gaseous SiHBr3⁻, doublet, anion of: tribromosilane
functional: ωB97X-D3(BJ)
lowest Hirshfeld spin population on one Br atom: 0.07
highest Hirshfeld spin population on one Br atom: 0.20

gaseous HfCpBr3⁻, doublet, anion of: tribromo(cyclopentadienyl)hafnium
functional: ωB97X-D3(BJ)
lowest Hirshfeld spin population on one Br atom: 0.03
highest Hirshfeld spin population on one Br atom: 0.06

gaseous SnClBr3⁺, doublet, cation of: tribromochlorotin
functional: ωB97X-D3(BJ)
lowest Hirshfeld spin population on one Br atom: -0.01
highest Hirshfeld spin population on one Br atom: 0.50

gaseous NClBr2⁻, doublet, anion of: dibromochloroamine
functional: ωB97X-D3(BJ)
lowest Hirshfeld spin population on one Br atom: 0.05
highest Hirshfeld spin population on one Br atom: 0.29

gaseous IrClBr2⁺, quartet, cation of: dibromochloroiridium
functional: ωB97X-D3(BJ)
remark: a ground state's spin is unsure
lowest Hirshfeld spin population on one Br atom: 0.46
highest Hirshfeld spin population on one Br atom: 0.47

gaseous WClBr2⁺, triplet, cation of: dibromochlorotungsten
functional: ωB97X-D3(BJ)
remark: a ground state's spin is unsure
lowest Hirshfeld spin population on one Br atom: 0.05
highest Hirshfeld spin population on one Br atom: 0.15

gaseous [(LiBr)2]⁻, doublet, rearranged, anion of: lithium bromide dimer
functional: ωB97X-D3(BJ)
lowest Hirshfeld spin population on one Br atom: 0.00
highest Hirshfeld spin population on one Br atom: 0.03

gaseous SiFBr3⁺, doublet, cation of: tribromofluorosilane
functional: ωB97X-D3(BJ)
lowest Hirshfeld spin population on one Br atom: 0.00
highest Hirshfeld spin population on one Br atom: 0.50